formula  symmetry  system  method  result
beta-Nb₂C  P3̄1m  under uniaxial strain of -3% in the [112̄0] direction, other dimensions fixed  DFT-LDA  N(E) within ~0.2 eV of E_F 0.452 states/eV per atom
Ir₄Pt₆Ni₂CuAu₃  P1  using the Co₄Pt₆Ni₂CuAu₃ cell parameters  HSE06 hybrid DFT  N(E) within ~0.4 eV of E_F 0.676 states/eV per atom
γ-Cu₉In₄  -  under 2.5 GPa  r2SCAN meta-GGA  mean atomic volume 14.2 Å3/atom
FeNi₂B  Pnma  -  GGA-PBEsol  mass density 8.228 g/cc; mean nearest-neighbor separation 2.022 Å; unit cell dimension a 5.229 Å; b 6.572 Å; c-axis length 4.323 Å; average distance from the Ni site to its 2 nearest neighbors 2.012 Å
SnCdZnSe₃  Imm2  -  HSE06 hybrid DFT  calculated VBM–CBM gap 1.27 eV
TlS  I4/mcm  using the TlSe cell parameters  MACE-MPA-0 (machine-learned potential)  lowest optical phonon frequency at Γ (imaginary shown as negative) -33.79 cm-1
RuAsTe  P21  -  HSE06 hybrid DFT  calculated direct band gap 1.628 eV; m_h* (harmonic average over directions) 0.774 m0
Pb₂Se₃  R3̄c  -  vdW-DF  calculated VBM–CBM gap 0.00 eV